{"compound": "cobaltous iodide", "space_group": "#166", "method": "hybrid DFT (HSE06)", "calculated least direct gap [eV]": 2.74}